amorphous Ga-Zn oxide (Ga:Zn = 1:2), O atom (bonded to 4 Zn; 2.68 Å from the defect) at interstitial H (charge +1; as a hydroxyl; nearest metals Zn at 2.3 Å, Zn at 2.5 Å, Ga at 2.6 Å, Zn at 2.8 Å and Zn at 2.9 Å)
functional: DFT (r2SCAN)
remark: such values missed their lab check; a learned potential made the glass
oxygen-17 quadrupolar coupling C_Q: -1.95 MHz
asymmetry parameter η of the electric field gradient tensor: 0.74

adsorbate-free Ge(100) with buckled Ge-Ge dimers in a p(2×2) arrangement, surface Ge atom (bonded to 3 Ge, and to P of the adsorbate; 0.7 Å below the adsorbate-free surface's top heavy atom) beside intact adsorbed PH3, surface coverage 0.78 nm⁻²
functional: HSE06 ΔSCF on r2SCAN+rVV10 geometries
remark: its lab check passed, but had no case like this; a 3p hole stands in for the 3d one
Ge 3d5/2 core-level binding energy (CLBE, from the surface's pre-adsorption vacuum level, aligned to one measured peak): 34.17 eV
Ge 3d5/2 core-level shift with respect to the substrate line: 0.35 eV

gaseous WMe, name: methyltungsten
functional: binary-encounter-Bethe (BEB) theory on G0W0 levels//ωB97X-D3(BJ)
remark: not checked against measurements
peak electron-impact TICS: 11.3 Å²
energy of the electron-impact ionisation cross-section maximum: 59 eV

C (space group Fd-3m), Si on C's site next to a vacancy of C, net spin 1 μB at charge +1 and 2 μB at charge 0
functional: HISS
remark: this method missed its lab check
(0/+1) thermodynamic transition level above the valence band edge: 0.07 eV
(0/+1) thermodynamic transition level below the conduction band edge: 5.95 eV